At the HSE06 level, an O vacancy plus H close to the interface between amorphous SiO2 and β-phase Ga2O3(-201) (at a depth of 1.0 Å inside the β-Ga2O3, measured from interface 1) (remark: one site in one model; not checked against measurements) shows a binding energy (positive if bound) relative to interstitial H 5.9 Å into the amorphous SiO2 (Fermi level at the CBM of β-Ga2O3) of 0.49 eV.